Simulation summary

1. GeNi2SiZr2 (P4mm, tetragonal), lattice fixed to that of Nb2Ni2GeSi: GGA-PBEsol basal-plane ρe-ph at room temperature 25.31 uOhm cm, ρc (phonon-limited, 300 K) 27.57 uOhm cm, EPC constant λ 0.204, electron mean free path (EMFP) at room temperature 9.023 nm